At the PBEsol level, Zn₃STe₂ [C222, No. 21] shows a lowest optical phonon at the zone centre (negative if imaginary) of 43.59 cm⁻¹, a mean lattice thermal conductivity at 300 K of 3.267 W/(m K) and a mean lattice thermal conductivity at 300 K with a single isotope of each element of 3.304 W/(m K). At the Hartree-Fock+SOC level, In7P4Sb3 [R3m] shows a calculated smallest direct gap of 4.509 eV. According to r²SCAN, Cu₂AlBS₄ [I4̄, No. 82] ((001)-plane biaxial strain: -0.8%) has a volume of 16 Å³ per atom. According to HSE06, BaSr₂NiO₄ [C2/c, No. 15] has a calculated band gap of 3.3 eV. At the r2SCAN+SOC level, ordered Mg₀.₂₅Hg₀.₇₅Se₀.₂₅Te₀.₇₅ [R3m, No. 160] (remark: doubtful: it includes the strain energy of another functional's geometry) shows a formation energy of -0.5 eV per atom. At the PBEsol level, Pt₅Ga [P2/m, No. 10] shows a volume of 15 Å³ per atom. At the HSE06 level, TaTiMo₃ [I4mm, No. 107] shows a calculated band gap of 0.0 eV. At the PBEsol level, HgZn4SeTe4 [R3m] shows a formation energy of -0.4 eV per atom.